At the r²SCAN+rVV10 level, a short-circuited Ru(0001)/Hf<sub>0.5</sub>Zr<sub>0.5</sub>O<sub>2</sub>(111)/Ru(0001) capacitor with a polar Pca2_1 film (6 cation planes thick, ordered alloy, hcp Ru strained to fit the film, abrupt single-domain model, polarization counted from cubic fluorite, with Hf in place of all the outermost cations at its top interface, polarized away from the top interface, at the interface that the polarization points away from) (remark: not checked against measurements) shows an interplanar distance from the film's interfacial cation layer to the nearest electrode plane of 2.89 Å, an out-of-plane buckling of the electrode's atomic layer adjacent to the film of 0.15 Å, a Bader charge per unit area of the electrode half nearer the interface of 1.30 e/nm², an average net Bader charge of the outermost O in the film of -1.24 e and a greatest out-of-plane protrusion of the film's O atoms past its interfacial cation layer of 0.98 Å.